Calculated properties

| compound | theory | Ti-C bond length to the leaving ligand in the reactant [Å] | total bond order to the leaving ligand (Wiberg-Mayer analysis) | inverse compliance constant of the breaking bond [N/m] | net charge on the dissociating ligand in the undissociated reactant from Bader analysis [e] | electronic bond dissociation energy without fragment relaxation [kJ/mol] |
|---|---|---|---|---|---|---|
| gas-phase reaction Ti(vinyl)(NMe2)3 → Ti(NMe2)3 + vinyl | PBE0-D3(BJ) | 2.104 | 0.74 | 183 | -0.58 | 359 |
| the gas-phase reaction Ti(nBu)(NMe2)3 → Ti(NMe2)3 + nBu | PBE0-D3(BJ) | 2.117 | 0.76 | 168 | -0.53 | 314 |